Calculations on C2 Si1 V1 (space group P3m1) with LDA yield an atomic volume of 10.6 A^3/atom.